Crystal	Space group	Case	Theory	Remark	Result
gold tin antimonide AuSn2Sb	#166	biaxially strained by +2% in the (0001) plane	DFT (PBEsol)	-	density of states N(E) averaged over approximately EF ± 0.2 eV 0.463 states/eV per atom; Fermi-surface average of vF 9.287 10⁵ m/s; strain energy 1.468 meV atom⁻¹; average in-plane stress (tensile positive) 0.679 GPa
niobium boride Nb3B4	#71	-	r2SCAN+SOC	-	density of states N(E) averaged over approximately EF ± 0.2 eV 0.284 states/eV per atom
NbRu7 intermetallic	#42	-	optB88-vdW	-	density of states N(E) averaged over approximately EF ± 0.2 eV 0.872 states/eV per atom
Ni2CuAl4 intermetallic	#139	-	HSE06 hybrid DFT	-	density of states N(E) averaged over approximately EF ± 0.2 eV 0.241 states/eV per atom; Voigt–Reuss–Hill shear modulus 71.40 GPa; Hill Young's modulus EH 182.0 GPa; C11 200.1 GPa; C12 105.2 GPa; C13 98.96 GPa
LaSc2In3	P4/mmm	-	WC	-	density of states N(E) averaged over approximately EF ± 0.2 eV 0.638 states/eV per atom
Rh7Ga intermetallic	#225	+2.4% axial strain in the [001] direction	AM05	-	density of states N(E) averaged over approximately EF ± 0.2 eV 1.050 states/eV per atom; strain energy 6.365 meV atom⁻¹; applied uniaxial stress (σ > 0 for tension) 6.357 GPa
titanium aluminum oxide TiAlO3	#148	biaxially strained by -0.5% in the (0001) plane	GAM	-	density of states N(E) averaged over approximately EF ± 0.2 eV 0.420 states/eV per atom; DOS spin polarization near EF 100 %; maximum site-projected spin moment 0.887 Bohr magnetons
Hf2Cr3Mn intermetallic	#166	+3.6% axial strain in the [11-20] direction	DFT (PBEsol)	-	density of states N(E) averaged over approximately EF ± 0.2 eV 0.698 states/eV per atom; strain energy 11.59 meV atom⁻¹; applied uniaxial stress (σ > 0 for tension) 7.294 GPa
CaAuZn2Sn intermetallic	#107	keeping the CaAuZn2Ge lattice	optB88-vdW	-	density of states N(E) averaged over approximately EF ± 0.2 eV 0.394 states/eV per atom
NbZr2TiN4	Pmm2	-	mBEEF	-	density of states N(E) averaged over approximately EF ± 0.2 eV 0.361 states/eV per atom
scandium telluride Sc2Te	#139	(001) biaxial strain, ε∥ = +3%, ε⊥ = 0	HISS	-	density of states N(E) averaged over approximately EF ± 0.2 eV 0.849 states/eV per atom; strain energy 21.84 meV atom⁻¹; average in-plane stress (tensile positive) 4.787 GPa
radium copper chloride RaCu2Cl6	#71	-	HSE06 hybrid DFT	doubtful: it relaxed to a cell whose proportions differ from the given one's by over 8%	density of states N(E) averaged over approximately EF ± 0.2 eV 0.157 states/eV per atom
CoPt8 intermetallic	#139	under 10 GPa pressure	r2SCAN meta-GGA	doubtful: two programs disagree under PBEsol	density of states N(E) averaged over approximately EF ± 0.2 eV 1.002 states/eV per atom
platinum gallium silicide PtGaSi	#129	-	r2SCAN meta-GGA	-	density of states N(E) averaged over approximately EF ± 0.2 eV 0.330 states/eV per atom; direction-averaged ωp 6.640 eV; intraband plasma energy for polarisation parallel to the basal plane 6.954 eV; unscreened plasma frequency along c 5.964 eV; orientation-averaged ρλ product 11.26 10⁻¹⁶ Ω m²; (ρλ)_ab 10.30 10⁻¹⁶ Ω m²
VSn2S3Se3	#146	biaxially strained by +2.4% in the (0001) plane	r2SCAN+D3(BJ)-ATM+SOC	-	density of states N(E) averaged over approximately EF ± 0.2 eV 0.286 states/eV per atom; strain energy 11.26 meV atom⁻¹; average in-plane stress (tensile positive) 3.140 GPa
yttrium gallium silicide YGa2Si2	#164	-	r2SCAN meta-GGA	-	density of states N(E) averaged over approximately EF ± 0.2 eV 0.271 states/eV per atom; direction-averaged ωp 4.820 eV; intraband plasma energy for polarisation parallel to the basal plane 5.476 eV; unscreened plasma frequency along c 3.115 eV; orientation-averaged ρλ product 19.30 10⁻¹⁶ Ω m²; (ρλ)_ab 15.28 10⁻¹⁶ Ω m²
NbW5Ta2 intermetallic	#139	keeping the NbW5Mo2 lattice	rMS-RPBEl	-	density of states N(E) averaged over approximately EF ± 0.2 eV 0.446 states/eV per atom
scandium nickel silicide ScNi2Si2	#139	-	WC	-	density of states N(E) averaged over approximately EF ± 0.2 eV 0.694 states/eV per atom
CdGeN2	R3m	on the lattice of ZnGeN2	vdW-DF2	-	density of states N(E) averaged over approximately EF ± 0.2 eV 0.145 states/eV per atom
Ti3Ag intermetallic	#223	biaxially strained by -1% in the (001) plane	HISS	-	density of states N(E) averaged over approximately EF ± 0.2 eV 0.690 states/eV per atom; strain energy 1.674 meV atom⁻¹; average in-plane stress (tensile positive) -2.029 GPa
europium manganese cobalt phosphide EuMnCoP2	#119	-	DFT (PBEsol)	-	density of states N(E) averaged over approximately EF ± 0.2 eV 0.838 states/eV per atom; DOS spin polarization near EF 43.82 %; maximum site-projected spin moment 6.648 Bohr magnetons
In2GaAsBi2	#119	-	DFT (PBEsol)	-	density of states N(E) averaged over approximately EF ± 0.2 eV 0.092 states/eV per atom; Voigt–Reuss–Hill shear modulus 18.35 GPa; Hill Young's modulus EH 48.21 GPa; C11 69.42 GPa; C12 25.75 GPa; C13 34.38 GPa
Cd3S2Se	#71	under 0.5 GPa pressure	DFT (PBEsol)	-	density of states N(E) averaged over approximately EF ± 0.2 eV 0.171 states/eV per atom
Lu2Ir3Ga	R-3m	-	optB88-vdW	-	density of states N(E) averaged over approximately EF ± 0.2 eV 0.544 states/eV per atom